| Formula | Space group | Theory | Shear modulus μ [GPa] | Modulus of elasticity in tension [GPa] |
|---|---|---|---|---|
| TiVMoSe4 | Cm | r2SCAN meta-GGA | 56 | 136 |